Computed values

With RPA@r2SCAN, we obtain for trigonal Mg$_2$CdHf$_3$N$_6$ [P31m] a mixing energy relative to MgHfN$_2$ and CdHfN$_2$ in the P3m1 structure of 3.027 meV/atom.